Pt7Cu [Fm-3m], Zr substituting for Pt (next to 12 Pt), 1 in 28 by r²SCAN -> density of states within about 0.4 eV of the Fermi energy 1.006 states/eV per atom